Relaxed structures from a DFT study of C substituting for Si at the coincidence interface of B20 CoSi(001) with Ta-terminated WC-type TaN(0001)

They can include metastable forms and reference structures, such as a clean host or a free molecule. Learned potentials proposed many of the starting structures, and made any amorphous part.

A slab (CCo80N63Si79Ta84, net moment 0.3 μB), relaxed in r2SCAN with the first 74 atoms held:
307
Lattice="8.7644 0 0 -4.3822 17.5288 0 0 0 33.45" pbc="T T F"
N 7.292 2.448 13.733
N 1.429 2.474 13.706
N 4.379 2.505 13.719
N -0.018 4.941 13.67
N 2.913 4.954 13.697
N 5.825 4.983 13.695
N -1.473 7.415 13.727
N 1.437 7.44 13.696
N 0.001 9.927 13.716
N 5.828 0.007 13.765
N 4.38 7.473 13.751
N 2.921 9.933 13.775
N 5.842 9.959 13.778
N -1.463 12.439 13.833
N 1.44 12.474 13.785
N 0.008 15.025 13.794
N -1.473 17.503 13.765
N 4.363 17.49 13.776
N 4.381 12.469 13.867
N -2.93 14.991 13.857
N 2.909 14.967 13.851
Ta 2.89 1.722 15.095
Ta 7.297 4.138 15.067
Ta 2.886 6.648 15.109
Ta -1.422 9.074 15.103
Ta 0.023 1.628 15.238
Ta 1.437 4.118 15.25
Ta 4.364 4.226 15.189
Ta 0.008 6.552 15.202
Ta 2.894 11.606 15.223
Ta -1.439 14.159 15.224
Ta -0.01 16.723 15.237
Ta 2.881 16.682 15.194
Ta 5.803 1.726 15.277
Ta 5.821 6.644 15.283
Ta 1.441 9.048 15.258
Ta 4.381 9.159 15.267
Ta 0.008 11.543 15.253
Ta 1.414 14.095 15.29
Ta 5.857 11.592 15.386
Ta 4.412 14.145 15.418
Ta -2.922 16.674 15.365
Co 3.571 2.941 17.19
Co 7.95 3.071 17.195
Co 3.635 7.631 17.232
Co -0.873 7.708 17.216
Si 7.155 0.812 17.318
Si 2.756 5.24 17.264
Si 7.116 5.425 17.272
Si 2.671 0.666 17.35
Si 2.774 9.882 17.358
Si -1.777 9.964 17.398
Co 3.743 12.031 17.443
Co -0.918 12.128 17.419
Co -0.904 16.055 17.429
Co 3.705 16.214 17.409
Si 2.769 14.113 17.507
Si 1.381 12.011 17.594
Si -1.949 14.087 17.613
Si 1.373 16.198 17.593
Si 1.377 7.549 17.685
Si 1.378 2.992 17.815
Si 5.741 3.105 17.772
Co 0.522 5.383 17.993
Co 4.878 5.384 18.036
Si 5.742 7.591 17.963
Co 0.504 9.844 18.002
Co 4.888 0.867 18.053
Co 0.491 0.895 18.177
Co 0.541 14.1 18.211
Si -3.023 16.18 18.212
Co 4.858 9.792 18.264
Si 5.747 11.91 18.281
Co 4.791 14.097 18.467
Ta -0.011 1.605 6.521
Ta 2.911 1.606 6.519
Ta 5.832 1.606 6.52
Ta 1.45 4.12 6.5
Ta 4.372 4.12 6.501
Ta 7.293 4.12 6.5
Ta -0.01 6.638 6.503
Ta 2.912 6.638 6.505
Ta 5.832 6.639 6.506
Ta -1.471 9.15 6.527
Ta 1.452 9.15 6.526
Ta 4.373 9.15 6.531
Ta -0.01 16.633 6.549
Ta -0.009 11.65 6.553
Ta 2.914 11.65 6.557
Ta 5.833 11.65 6.559
Ta -1.471 14.141 6.567
Ta 1.452 14.141 6.565
Ta 4.373 14.141 6.571
Ta -2.932 16.632 6.553
Ta 2.912 16.632 6.551
N 1.449 2.449 7.983
N 4.372 2.449 7.983
N 7.293 2.448 7.983
N -0.011 4.961 7.968
N 2.911 4.962 7.969
N 5.832 4.962 7.97
N -1.471 7.473 7.981
N 1.451 7.473 7.98
N 4.373 7.474 7.984
N -0.009 9.979 8.008
N 2.914 9.98 8.012
N 5.833 9.98 8.014
N -1.471 12.477 8.037
N 1.453 12.477 8.035
N 4.374 12.478 8.041
N -2.932 14.971 8.042
N -0.01 14.971 8.037
N 2.914 14.971 8.04
N -1.472 17.47 8.013
N 1.451 17.47 8.013
N 4.372 17.469 8.015
Ta -0.011 1.618 9.41
Ta 2.91 1.619 9.406
Ta 5.832 1.619 9.409
Ta 1.45 4.126 9.386
Ta 4.371 4.127 9.386
Ta 7.293 4.126 9.384
Ta -0.01 6.635 9.389
Ta 2.912 6.636 9.391
Ta 5.832 6.636 9.394
Ta -1.47 9.142 9.415
Ta 1.452 9.142 9.416
Ta 4.373 9.143 9.423
Ta -0.009 11.644 9.446
Ta -2.932 16.642 9.449
Ta -0.01 16.644 9.441
Ta 2.912 16.643 9.445
Ta 2.914 11.645 9.453
Ta 5.834 11.645 9.458
Ta -1.471 14.144 9.464
Ta 1.452 14.144 9.46
Ta 4.374 14.143 9.473
N 7.291 2.449 10.849
N 1.445 2.458 10.848
N 4.374 2.459 10.848
N -0.008 4.959 10.83
N 2.909 4.96 10.833
N 5.829 4.967 10.833
N -1.474 7.462 10.847
N 1.449 7.468 10.844
N 4.375 7.471 10.854
N -0.005 9.97 10.874
N 2.915 9.971 10.885
N 5.831 9.977 10.888
N -1.473 12.474 10.918
N 1.454 12.477 10.909
N 4.378 12.478 10.93
N -2.933 14.976 10.931
N -0.009 14.978 10.913
N 2.916 14.972 10.923
N -1.475 17.476 10.885
N 1.45 17.483 10.885
N 4.374 17.475 10.892
Ta -0.015 1.62 12.31
Ta 2.909 1.627 12.287
Ta 5.83 1.63 12.315
Ta 1.448 4.129 12.283
Ta 4.371 4.137 12.278
Ta 7.288 4.126 12.259
Ta -0.012 6.624 12.279
Ta 2.912 6.63 12.274
Ta 5.829 6.634 12.3
Ta -1.472 9.128 12.297
Ta 1.456 9.131 12.315
Ta 4.377 9.137 12.333
Ta -0.007 11.636 12.345
Ta 2.91 16.648 12.345
Ta -0.01 16.66 12.341
Ta 2.917 11.637 12.357
Ta 5.835 11.64 12.387
Ta -1.467 14.144 12.375
Ta 1.453 14.145 12.37
Ta 4.375 14.142 12.411
Ta -2.934 16.648 12.371
Co 2.656 4.359 19.347
Co 7.031 4.383 19.321
Si 3.553 2.2 19.436
Si 7.915 2.229 19.43
Si 3.535 6.641 19.416
Si -0.824 6.659 19.401
Co -1.703 8.825 19.435
Co 2.612 8.78 19.386
Co 2.622 17.486 19.426
Si -0.8 11.048 19.54
Co -1.684 17.503 19.515
Si 3.517 11.028 19.582
Co 2.607 13.116 19.562
Si -0.816 15.349 19.62
Si 3.489 15.404 19.643
Co -1.707 13.162 19.662
Si 0.517 4.421 20.173
Si 4.904 4.43 20.192
Si 0.512 8.826 20.22
Si 0.512 0.044 20.335
Si 4.91 0.028 20.281
Co 1.409 2.179 20.321
Co 5.788 2.17 20.285
Co 1.4 6.556 20.297
Co 5.796 6.572 20.287
Si 4.909 8.813 20.311
Co 1.401 10.927 20.439
Si 0.518 13.179 20.383
Co 5.793 10.948 20.457
Si 4.898 13.184 20.497
Co -2.976 15.336 20.509
Co 1.389 15.303 20.48
Co 3.603 3.12 21.573
Co 7.969 3.122 21.561
Si 2.718 5.243 21.621
Si 7.099 5.25 21.613
Co -0.771 7.485 21.584
Co 3.59 7.478 21.59
Si 2.711 0.885 21.691
Si 7.085 0.884 21.679
Si -1.645 9.622 21.709
Si 2.713 9.601 21.717
Co -0.771 11.853 21.735
Co 3.564 11.854 21.73
Co -0.768 16.273 21.72
Co 3.564 16.28 21.717
Si -1.661 14.014 21.817
Si 2.703 14.009 21.809
Si 1.343 3.067 22.448
Si 5.731 3.069 22.438
Co 4.854 0.935 22.538
Co 0.473 5.3 22.493
Co 4.858 5.295 22.502
Si 1.355 7.432 22.467
Si 5.736 7.423 22.468
Co 0.465 0.93 22.562
Co 0.475 9.666 22.582
Co 4.854 9.658 22.59
Si 1.345 11.814 22.588
Si 5.733 11.8 22.596
Si -3.067 16.219 22.579
Si 1.344 16.214 22.58
Co 0.482 14.067 22.66
Co 4.838 14.055 22.672
Co 2.648 0.007 23.844
Co 2.663 4.367 23.783
Co 7.044 4.368 23.776
Co -1.719 8.725 23.825
Co 2.66 8.729 23.85
Co 7.044 0.018 23.861
Si 3.545 2.248 23.869
Si 7.933 2.249 23.88
Si -0.823 6.598 23.878
Si 3.557 6.596 23.876
Co -1.732 13.129 23.929
Co 2.654 13.13 23.939
Si -0.878 15.372 23.932
Si -0.827 10.979 23.971
Si 3.546 10.967 23.969
Si 3.527 15.396 23.999
Si 4.898 0.059 24.662
Co 1.423 2.21 24.714
Co 5.789 2.199 24.699
Si 0.543 4.438 24.672
Si 4.923 4.42 24.679
Co 1.423 6.572 24.701
Co 5.804 6.565 24.704
Si 0.541 8.801 24.729
Si 4.927 8.789 24.733
Si 0.51 0.057 24.757
Co 5.801 10.938 24.786
Co 1.409 10.965 24.796
Si 0.531 13.221 24.806
Si 4.904 13.189 24.805
Co -2.994 15.368 24.787
Co 1.382 15.428 24.856
Co 3.582 3.108 25.992
Co 7.956 3.16 25.977
Co -0.819 7.5 25.992
Co 3.567 7.485 25.995
Co -0.882 16.293 26.009
Co -0.814 11.904 26.076
Co 3.556 11.864 26.077
Co 3.481 16.322 26.108
Si 7.114 1.009 26.234
Si 2.695 5.259 26.246
Si 2.695 0.916 26.286
Si 7.069 5.277 26.259
Si -1.693 9.637 26.312
Si 2.691 9.62 26.293
Si -1.715 14.043 26.321
Si 2.692 13.991 26.309
C 0.865 16.228 26.586
Co 4.96 0.658 26.807
Co 0.506 5.337 26.813
Co 4.886 5.298 26.82
Co 0.497 14.327 26.837
Co 0.512 0.992 26.863
Si 5.708 3.079 26.869
Si 1.337 3.152 26.873
Si 1.327 7.492 26.881
Si 5.705 7.466 26.89
Co 0.499 9.708 26.871
Co 4.884 9.672 26.886
Si 1.315 11.921 26.949
Co 4.869 14.096 26.93
Si -3.111 16.294 26.944
Si 5.698 11.86 26.953

A slab (CCo80N63Si79Ta84, net moment 1.2 μB), relaxed in r2SCAN with the first 74 atoms held:
307
Lattice="8.7644 0 0 -4.3822 17.5288 0 0 0 33.45" pbc="T T F"
N 7.292 2.448 13.733
N 1.429 2.474 13.706
N 4.379 2.505 13.719
N -0.018 4.941 13.67
N 2.913 4.954 13.697
N 5.825 4.983 13.695
N -1.473 7.415 13.727
N 1.437 7.44 13.696
N 0.001 9.927 13.716
N 5.828 0.007 13.765
N 4.38 7.473 13.751
N 2.921 9.933 13.775
N 5.842 9.959 13.778
N -1.463 12.439 13.833
N 1.44 12.474 13.785
N 0.008 15.025 13.794
N -1.473 17.503 13.765
N 4.363 17.49 13.776
N 4.381 12.469 13.867
N -2.93 14.991 13.857
N 2.909 14.967 13.851
Ta 2.89 1.722 15.095
Ta 7.297 4.138 15.067
Ta 2.886 6.648 15.109
Ta -1.422 9.074 15.103
Ta 0.023 1.628 15.238
Ta 1.437 4.118 15.25
Ta 4.364 4.226 15.189
Ta 0.008 6.552 15.202
Ta 2.894 11.606 15.223
Ta -1.439 14.159 15.224
Ta -0.01 16.723 15.237
Ta 2.881 16.682 15.194
Ta 5.803 1.726 15.277
Ta 5.821 6.644 15.283
Ta 1.441 9.048 15.258
Ta 4.381 9.159 15.267
Ta 0.008 11.543 15.253
Ta 1.414 14.095 15.29
Ta 5.857 11.592 15.386
Ta 4.412 14.145 15.418
Ta -2.922 16.674 15.365
Co 3.571 2.941 17.19
Co 7.95 3.071 17.195
Co 3.635 7.631 17.232
Co -0.873 7.708 17.216
Si 7.155 0.812 17.318
Si 2.756 5.24 17.264
Si 7.116 5.425 17.272
Si 2.671 0.666 17.35
Si 2.774 9.882 17.358
Si -1.777 9.964 17.398
Co 3.743 12.031 17.443
Co -0.918 12.128 17.419
Co -0.904 16.055 17.429
Co 3.705 16.214 17.409
Si 2.769 14.113 17.507
Si 1.381 12.011 17.594
Si -1.949 14.087 17.613
Si 1.373 16.198 17.593
Si 1.377 7.549 17.685
Si 1.378 2.992 17.815
Si 5.741 3.105 17.772
Co 0.522 5.383 17.993
Co 4.878 5.384 18.036
Si 5.742 7.591 17.963
Co 0.504 9.844 18.002
Co 4.888 0.867 18.053
Co 0.491 0.895 18.177
Co 0.541 14.1 18.211
Si -3.023 16.18 18.212
Co 4.858 9.792 18.264
Si 5.747 11.91 18.281
Co 4.791 14.097 18.467
Ta -0.011 1.605 6.521
Ta 2.911 1.606 6.519
Ta 5.832 1.606 6.52
Ta 1.45 4.12 6.5
Ta 4.372 4.12 6.501
Ta 7.293 4.12 6.5
Ta -0.01 6.638 6.503
Ta 2.912 6.638 6.505
Ta 5.832 6.639 6.506
Ta 1.452 9.15 6.526
Ta -1.471 9.15 6.527
Ta 4.373 9.15 6.531
Ta -0.01 16.633 6.549
Ta 5.833 11.65 6.559
Ta -0.009 11.65 6.553
Ta 2.914 11.65 6.557
Ta -1.471 14.141 6.567
Ta 1.452 14.141 6.565
Ta 4.373 14.141 6.571
Ta -2.932 16.632 6.553
Ta 2.912 16.632 6.551
N 1.449 2.449 7.983
N 4.372 2.449 7.983
N 7.293 2.448 7.983
N -0.011 4.961 7.968
N 2.911 4.962 7.969
N 5.832 4.963 7.97
N -1.471 7.473 7.981
N 1.451 7.473 7.98
N 4.373 7.474 7.984
N -0.009 9.979 8.008
N 2.914 9.98 8.012
N 5.833 9.98 8.014
N -1.471 12.477 8.037
N 1.453 12.477 8.035
N 4.374 12.478 8.041
N -2.932 14.971 8.042
N -0.01 14.971 8.037
N 2.914 14.971 8.04
N -1.472 17.47 8.013
N 1.451 17.47 8.013
N 4.372 17.469 8.015
Ta -0.011 1.618 9.41
Ta 2.91 1.619 9.406
Ta 5.832 1.619 9.409
Ta 1.45 4.126 9.386
Ta 4.371 4.127 9.386
Ta 7.293 4.126 9.384
Ta -0.01 6.635 9.389
Ta 2.912 6.636 9.391
Ta 5.832 6.636 9.394
Ta -1.47 9.142 9.415
Ta 1.452 9.142 9.415
Ta 4.373 9.143 9.423
Ta -0.009 11.644 9.446
Ta -2.932 16.642 9.449
Ta -0.01 16.644 9.441
Ta 2.912 16.643 9.445
Ta 2.914 11.645 9.453
Ta 5.834 11.645 9.458
Ta -1.471 14.144 9.464
Ta 1.452 14.144 9.46
Ta 4.374 14.143 9.473
N 7.291 2.449 10.849
N 1.445 2.458 10.848
N 4.374 2.459 10.848
N -0.008 4.959 10.83
N 2.909 4.96 10.833
N 5.829 4.967 10.833
N -1.474 7.462 10.847
N 1.449 7.468 10.844
N 4.375 7.471 10.854
N -0.005 9.97 10.873
N 2.915 9.971 10.885
N 5.831 9.977 10.888
N -1.473 12.474 10.918
N 1.454 12.477 10.909
N 4.378 12.478 10.93
N -2.933 14.976 10.931
N -0.009 14.978 10.913
N 2.916 14.972 10.923
N -1.475 17.475 10.885
N 1.45 17.483 10.885
N 4.374 17.475 10.892
Ta -0.015 1.62 12.309
Ta 2.909 1.627 12.287
Ta 5.83 1.63 12.315
Ta 1.448 4.129 12.283
Ta 4.371 4.137 12.278
Ta 7.288 4.126 12.259
Ta -0.012 6.624 12.279
Ta 2.912 6.63 12.274
Ta 5.829 6.634 12.3
Ta -1.472 9.127 12.297
Ta 1.456 9.131 12.315
Ta 4.377 9.137 12.333
Ta -0.007 11.636 12.345
Ta 2.91 16.648 12.345
Ta -0.01 16.66 12.341
Ta 2.917 11.637 12.357
Ta 5.835 11.64 12.387
Ta -1.467 14.144 12.375
Ta 1.453 14.145 12.37
Ta 4.375 14.142 12.411
Ta -2.934 16.648 12.371
Co 2.655 4.356 19.346
Co 7.028 4.378 19.319
Si 3.551 2.195 19.438
Si 7.911 2.226 19.432
Si 3.537 6.64 19.414
Si -0.827 6.657 19.396
Co -1.706 8.828 19.43
Co 2.615 8.78 19.384
Co 2.62 17.488 19.43
Si -0.795 11.051 19.535
Co -1.686 17.498 19.519
Si 3.513 11.031 19.578
Co 2.608 13.119 19.56
Si -0.81 15.351 19.629
Si 3.488 15.408 19.645
Co -1.705 13.163 19.666
Si 0.515 4.416 20.17
Si 4.902 4.427 20.19
Si 0.512 8.826 20.212
Si 0.51 0.045 20.34
Si 4.906 0.024 20.295
Co 1.411 2.171 20.325
Co 5.784 2.164 20.293
Co 1.397 6.554 20.289
Co 5.795 6.573 20.281
Si 4.91 8.811 20.309
Co 1.396 10.926 20.436
Si 0.523 13.186 20.384
Co 5.801 10.95 20.451
Si 4.898 13.185 20.494
Co -2.976 15.335 20.521
Co 1.393 15.313 20.484
Co 3.602 3.114 21.574
Co 7.963 3.12 21.56
Si 2.715 5.24 21.612
Si 7.095 5.248 21.604
Co -0.771 7.484 21.572
Co 3.586 7.477 21.584
Si 2.709 0.874 21.71
Si 7.079 0.88 21.688
Si -1.644 9.62 21.702
Si 2.716 9.601 21.707
Co 3.573 11.849 21.724
Co -0.774 11.856 21.73
Co -0.779 16.268 21.739
Co 3.579 16.282 21.73
Si -1.654 14.023 21.834
Si 2.707 14.012 21.797
Si 1.335 3.064 22.443
Si 5.726 3.067 22.444
Co 0.468 5.301 22.481
Co 4.853 5.296 22.491
Si 1.353 7.431 22.456
Si 5.734 7.422 22.457
Co 0.458 0.921 22.572
Co 4.853 0.93 22.563
Co 0.47 9.671 22.575
Co 4.861 9.657 22.577
Si 1.344 11.806 22.581
Si 5.742 11.806 22.594
Si -3.059 16.213 22.606
Si 1.337 16.214 22.59
Co 0.485 14.06 22.66
Co 4.839 14.057 22.664
Co 2.65 4.37 23.768
Co 7.039 4.38 23.769
Co -1.721 8.725 23.815
Co 2.652 8.729 23.837
Co 7.027 0.018 23.862
Si 3.539 2.247 23.877
Si 7.92 2.255 23.875
Si -0.828 6.6 23.865
Si 3.549 6.599 23.862
Co -1.713 13.139 23.95
Co 2.659 13.105 23.892
Co -1.727 17.525 23.883
Si -0.825 10.98 23.976
Si 3.544 10.951 23.953
Si -0.838 15.379 24.005
Si 3.523 15.364 24.032
Si 0.522 0.078 24.749
Si 4.882 0.076 24.738
Co 1.411 2.22 24.701
Co 5.787 2.229 24.697
Si 0.531 4.439 24.667
Si 4.913 4.441 24.665
Co 1.414 6.57 24.688
Co 5.799 6.576 24.692
Si 0.534 8.787 24.717
Si 4.924 8.789 24.719
Co 1.411 10.94 24.794
Co 5.797 10.935 24.776
Si 0.568 13.213 24.802
Si 4.909 13.159 24.762
Co -3 15.335 24.831
Co 1.398 15.388 24.797
Co 3.548 3.163 25.962
Co 7.934 3.167 25.969
Co -0.827 7.498 25.983
Co 3.563 7.49 25.981
Co -0.785 11.93 26.095
Co 3.57 11.862 26.103
Co -0.829 16.252 26.119
Co 3.553 16.389 26.055
Si 2.675 5.282 26.245
Si 7.058 5.289 26.246
Si 2.668 0.923 26.284
Si 7.062 0.995 26.288
Si -1.702 9.629 26.316
Si 2.678 9.592 26.306
Si -1.698 14.055 26.343
Co 4.849 1.03 26.834
Co 0.488 5.333 26.813
Co 4.871 5.339 26.81
Co 4.484 14.036 26.811
Co 0.499 1.003 26.861
Si 1.318 3.154 26.86
Si 5.693 3.167 26.856
Si 1.322 7.469 26.876
Si 5.703 7.482 26.881
Co 0.484 9.659 26.877
Co 4.878 9.671 26.872
Si 5.732 11.842 26.934
C 2.645 13.236 26.885
Co 1.015 14.127 26.914
Si 1.371 16.465 26.874
Si 1.336 11.753 26.983
Si -3.104 16.271 26.955

A slab (CCo80N63Si79Ta84, net moment 2.7 μB), relaxed in r2SCAN with the first 74 atoms held:
307
Lattice="8.7644 0 0 -4.3822 17.5288 0 0 0 33.45" pbc="T T F"
N 7.292 2.448 13.733
N 1.429 2.474 13.706
N 4.379 2.505 13.719
N -0.018 4.941 13.67
N 2.913 4.954 13.697
N 5.825 4.983 13.695
N -1.473 7.415 13.727
N 1.437 7.44 13.696
N 0.001 9.927 13.716
N 5.828 0.007 13.765
N 4.38 7.473 13.751
N 2.921 9.933 13.775
N 5.842 9.959 13.778
N -1.463 12.439 13.833
N 1.44 12.474 13.785
N 0.008 15.025 13.794
N -1.473 17.503 13.765
N 4.363 17.49 13.776
N 4.381 12.469 13.867
N -2.93 14.991 13.857
N 2.909 14.967 13.851
Ta 2.89 1.722 15.095
Ta 7.297 4.138 15.067
Ta 2.886 6.648 15.109
Ta -1.422 9.074 15.103
Ta 0.023 1.628 15.238
Ta 1.437 4.118 15.25
Ta 4.364 4.226 15.189
Ta 0.008 6.552 15.202
Ta 2.894 11.606 15.223
Ta -1.439 14.159 15.224
Ta -0.01 16.723 15.237
Ta 2.881 16.682 15.194
Ta 5.803 1.726 15.277
Ta 5.821 6.644 15.283
Ta 1.441 9.048 15.258
Ta 4.381 9.159 15.267
Ta 0.008 11.543 15.253
Ta 1.414 14.095 15.29
Ta 5.857 11.592 15.386
Ta 4.412 14.145 15.418
Ta -2.922 16.674 15.365
Co 3.571 2.941 17.19
Co 7.95 3.071 17.195
Co 3.635 7.631 17.232
Co -0.873 7.708 17.216
Si 7.155 0.812 17.318
Si 2.756 5.24 17.264
Si 7.116 5.425 17.272
Si 2.671 0.666 17.35
Si 2.774 9.882 17.358
Si -1.777 9.964 17.398
Co 3.743 12.031 17.443
Co -0.918 12.128 17.419
Co -0.904 16.055 17.429
Co 3.705 16.214 17.409
Si 2.769 14.113 17.507
Si 1.381 12.011 17.594
Si -1.949 14.087 17.613
Si 1.373 16.198 17.593
Si 1.377 7.549 17.685
Si 1.378 2.992 17.815
Si 5.741 3.105 17.772
Co 0.522 5.383 17.993
Co 4.878 5.384 18.036
Si 5.742 7.591 17.963
Co 0.504 9.844 18.002
Co 4.888 0.867 18.053
Co 0.491 0.895 18.177
Co 0.541 14.1 18.211
Si -3.023 16.18 18.212
Co 4.858 9.792 18.264
Si 5.747 11.91 18.281
Co 4.791 14.097 18.467
Ta -0.011 1.605 6.521
Ta 2.911 1.606 6.519
Ta 5.832 1.606 6.52
Ta 1.45 4.12 6.5
Ta 4.372 4.12 6.501
Ta 7.293 4.12 6.5
Ta -0.01 6.638 6.503
Ta 2.912 6.638 6.505
Ta 5.832 6.639 6.506
Ta 1.452 9.15 6.526
Ta -1.471 9.15 6.527
Ta 4.373 9.15 6.531
Ta -0.01 16.633 6.549
Ta 5.833 11.65 6.559
Ta -0.009 11.65 6.553
Ta 2.914 11.65 6.557
Ta -1.471 14.141 6.567
Ta 1.452 14.141 6.565
Ta 4.373 14.141 6.571
Ta -2.932 16.632 6.553
Ta 2.912 16.632 6.551
N 1.449 2.449 7.983
N 4.372 2.449 7.983
N 7.293 2.448 7.983
N -0.011 4.961 7.968
N 2.911 4.962 7.969
N 5.832 4.962 7.97
N -1.471 7.473 7.981
N 1.451 7.473 7.98
N 4.373 7.474 7.984
N -0.009 9.979 8.008
N 2.914 9.98 8.012
N 5.833 9.98 8.014
N -1.471 12.477 8.037
N 1.453 12.477 8.035
N 4.374 12.478 8.041
N -2.932 14.971 8.042
N -0.01 14.971 8.037
N 2.914 14.971 8.04
N -1.472 17.47 8.013
N 1.451 17.47 8.013
N 4.372 17.469 8.015
Ta -0.011 1.618 9.41
Ta 2.91 1.619 9.406
Ta 5.832 1.619 9.409
Ta 1.45 4.126 9.386
Ta 4.371 4.127 9.386
Ta 7.293 4.126 9.384
Ta -0.01 6.635 9.389
Ta 2.912 6.636 9.391
Ta 5.832 6.636 9.394
Ta -1.47 9.142 9.415
Ta 1.452 9.142 9.415
Ta 4.373 9.143 9.423
Ta -0.009 11.644 9.446
Ta -2.932 16.642 9.449
Ta -0.01 16.644 9.441
Ta 2.912 16.643 9.445
Ta 2.914 11.645 9.453
Ta 5.834 11.645 9.458
Ta -1.471 14.144 9.464
Ta 1.452 14.144 9.46
Ta 4.374 14.143 9.473
N 7.291 2.449 10.849
N 1.445 2.458 10.848
N 4.374 2.459 10.848
N -0.008 4.959 10.83
N 2.909 4.96 10.833
N 5.829 4.967 10.833
N -1.474 7.462 10.847
N 1.449 7.468 10.844
N 4.375 7.471 10.854
N -0.005 9.97 10.873
N 2.915 9.971 10.885
N 5.831 9.977 10.888
N -1.473 12.474 10.918
N 1.453 12.477 10.909
N 4.378 12.478 10.93
N -2.933 14.976 10.931
N -0.009 14.978 10.913
N 2.916 14.972 10.923
N -1.475 17.475 10.885
N 1.45 17.483 10.885
N 4.374 17.475 10.892
Ta -0.015 1.62 12.309
Ta 2.909 1.627 12.287
Ta 5.83 1.63 12.315
Ta 1.448 4.129 12.283
Ta 4.371 4.137 12.278
Ta 7.288 4.126 12.259
Ta -0.012 6.624 12.279
Ta 2.912 6.63 12.274
Ta 5.829 6.634 12.3
Ta -1.472 9.127 12.297
Ta 1.456 9.131 12.315
Ta 4.377 9.137 12.333
Ta -0.007 11.636 12.345
Ta 2.91 16.648 12.345
Ta -0.01 16.66 12.341
Ta 2.917 11.637 12.357
Ta 5.835 11.64 12.387
Ta -1.467 14.144 12.375
Ta 1.453 14.145 12.37
Ta 4.375 14.142 12.411
Ta -2.934 16.648 12.371
Co 2.653 4.357 19.345
Co 7.029 4.38 19.318
Si 3.554 2.199 19.436
Si 7.914 2.23 19.431
Si 3.534 6.64 19.415
Si -0.828 6.656 19.398
Co -1.708 8.827 19.433
Co 2.612 8.78 19.385
Co 2.622 17.489 19.429
Si -0.798 11.049 19.537
Co -1.683 17.494 19.518
Si 3.512 11.031 19.583
Co 2.609 13.119 19.564
Si -0.804 15.35 19.626
Si 3.48 15.404 19.639
Co -1.711 13.165 19.667
Si 0.515 4.417 20.171
Si 4.902 4.427 20.189
Si 0.509 8.824 20.217
Si 4.913 0.025 20.291
Si 0.515 0.054 20.334
Co 1.415 2.173 20.324
Co 5.787 2.17 20.288
Co 1.395 6.554 20.292
Co 5.792 6.573 20.28
Si 4.905 8.811 20.31
Co 1.395 10.925 20.441
Si 0.523 13.181 20.382
Co 5.796 10.949 20.455
Si 4.891 13.182 20.497
Co -2.979 15.329 20.526
Co 1.393 15.305 20.494
Co 3.602 3.118 21.571
Co 7.961 3.123 21.558
Si 2.708 5.24 21.612
Si 7.089 5.245 21.611
Co -0.778 7.48 21.575
Co 3.579 7.478 21.587
Si 2.722 0.879 21.701
Si 7.087 0.886 21.677
Si -1.65 9.616 21.706
Si 2.711 9.601 21.715
Co -0.771 11.855 21.732
Co 3.564 11.856 21.741
Co -0.766 16.266 21.733
Co 3.603 16.281 21.716
Si -1.651 14.02 21.829
Si 2.707 14.013 21.809
Si 1.334 3.058 22.447
Si 5.727 3.069 22.45
Co 0.46 5.292 22.49
Co 4.848 5.298 22.482
Si 1.345 7.424 22.461
Si 5.727 7.421 22.458
Co 0.462 0.924 22.573
Co 4.865 0.907 22.553
Co 0.468 9.665 22.579
Co 4.851 9.657 22.586
Si 1.347 11.802 22.591
Si 5.727 11.8 22.596
Si -3.039 16.231 22.599
Si 1.345 16.209 22.596
Co 0.488 14.053 22.681
Co 4.834 14.081 22.678
Co 7.062 0.004 23.832
Co 2.634 4.375 23.756
Co 7.065 4.38 23.791
Co -1.731 8.714 23.821
Co 2.644 8.725 23.844
Si 3.56 2.253 23.857
Si 7.913 2.253 23.875
Si -0.835 6.584 23.872
Si 3.536 6.591 23.864
Co -1.739 13.12 23.927
Co 2.654 13.128 23.932
Co -1.68 17.526 23.863
Si -0.84 10.962 23.963
Si 3.543 10.962 23.978
Si -0.832 15.374 23.982
Si 3.568 15.426 24.061
Co 5.759 2.245 24.644
Si 4.905 4.423 24.627
Co 1.435 2.217 24.705
Si 0.493 4.38 24.697
Co 1.398 6.549 24.69
Co 5.789 6.561 24.688
Si 0.527 8.778 24.722
Si 4.913 8.788 24.727
Si 0.565 0.072 24.755
Si 4.976 0.078 24.769
Co 1.404 10.941 24.791
Co 5.791 10.934 24.78
Si 0.526 13.168 24.803
Si 4.905 13.193 24.809
Co 1.443 15.331 24.827
Co -2.978 15.379 24.795
Co 3.543 3.157 25.948
Co -0.838 7.478 25.986
Co 3.548 7.486 25.984
Co -0.779 16.29 26.04
Co 7.899 2.917 26.096
Co -0.848 11.857 26.065
Co 3.544 11.882 26.081
Si 2.866 0.935 26.192
Si 7.053 5.231 26.221
Si 2.657 5.287 26.247
Co 3.499 16.531 26.227
Si -1.708 9.612 26.295
Si 2.676 9.622 26.306
Si -1.729 14.026 26.315
Si 2.65 14.041 26.411
C 7.714 0.978 26.569
Co 6.016 0.823 26.714
Si 5.646 3.152 26.793
Co 0.46 5.292 26.802
Co 4.856 5.314 26.776
Co 0.679 0.984 26.899
Si 1.388 3.17 26.862
Si 1.308 7.457 26.871
Si 5.692 7.466 26.871
Co 0.483 9.666 26.868
Co 4.871 9.678 26.884
Si 5.678 11.876 26.947
Co 0.437 14.031 26.92
Co 4.85 14.144 26.91
Si -2.979 16.29 26.949
Si 1.306 11.851 26.951
Si 1.249 16.119 27.065
